Computed values

Task: estimate the PET-OMat-S (machine-learned potential) result for tetragonal CoPt$_4$ [#87].
Answer: cell volume per atom 14.9 Å³/atom

Task: estimate the PBEsol result for trigonal Au$_3$Bi$_5$Sb [#157].
Answer: cell volume per atom 26.1 Å³/atom

Q: What does PBEsol give for CsRb3Cd2Sn2Te8 [P222]?
A: The cell volume per atom is 35.8 Å³/atom.

Task: estimate the PET-MAD-S 1.6 (machine-learned potential) result for monoclinic InZrF$_5$ [#8].
Answer: cell volume per atom 21.4 Å³/atom

Task: estimate the PET-OMat-S (machine-learned potential) result for monoclinic Cu$_2$Cd$_3$HgGa$_2$Se$_8$ [#5].
Answer: cell volume per atom 26.2 Å³/atom

Q: What does HSE06 give for monoclinic CuPS$_3$ [#12]?
A: The cell volume per atom is 22.2 Å³/atom.

Q: What does PET-OMat-S (machine-learned potential) give for monoclinic NbW$_2$Mo$_8$ [#12]?
A: The cell volume per atom is 16.1 Å³/atom.

Q: What does r2SCAN give for orthorhombic Pt$_3$Sb$_2$ [#72]?
A: The cell volume per atom is 19.3 Å³/atom.